{"formula": "monoclinic Ca2NaPuTe4", "sg": "P2/m", "xc": "r2SCAN+rVV10 shifted to the HSE06 gap", "refractive index at 589 nm for light polarized at 52° to a": 2.62, "n(589 nm) at 33° from c": 2.77, "b-axis refractive index at 589 nm": 2.77}
{"formula": "triclinic BrF6GeTl", "sg": "P1", "xc": "r2SCAN shifted to the HSE06 gap", "n (λ = 589 nm, E at 23° to b)": 1.71, "n(589 nm) at 14° from c": 1.87, "refractive index na at 589 nm": 2.34}
{"formula": "CaAtBr", "sg": "C2/m", "xc": "r2SCAN+rVV10 shifted to the HSE06 gap", "refractive index at 589 nm for light polarized at 6° to a": 1.98, "n (λ = 589 nm, E nearly ⊥ ab)": 2.00, "b-axis refractive index at 589 nm": 2.02}
{"formula": "triclinic C36H22F10", "sg": "P-1", "xc": "r2SCAN+rVV10 shifted to the HSE06 gap", "n (λ = 589 nm, E at 44° to b)": 1.52, "n (λ = 589 nm, E at 47° to b)": 1.94, "refractive index at 589 nm for light polarized at 43° to a": 4.58}
{"formula": "tetragonal Fr2Ga9K", "sg": "I-4m2", "xc": "r2SCAN shifted to the HSE06 gap", "ordinary-ray index of refraction at a wavelength of 589 nm": 4.37, "refractive index along the c axis at 589 nm": 5.53}
{"formula": "trigonal MgNpO6Sc", "sg": "P-31c", "xc": "r2SCAN shifted to the HSE06 gap", "ordinary-ray index of refraction at a wavelength of 589 nm": 2.34, "refractive index along the c axis at 589 nm": 2.24}
{"formula": "triclinic C10H10S8", "sg": "P-1", "xc": "r2SCAN+rVV10 shifted to the HSE06 gap", "n (λ = 589 nm, E at 29° to b)": 1.76, "refractive index at 589 nm for light polarized at 31° to a": 2.25, "n(589 nm) at 33° from c": 2.33}
{"formula": "monoclinic C14H12CoF2O6", "sg": "P21/c", "xc": "r2SCAN+rVV10 shifted to the HSE06 gap", "n(589 nm) at 20° from c": 1.47, "b-axis refractive index at 589 nm": 1.74, "refractive index at 589 nm for light polarized at 30° to a": 1.81}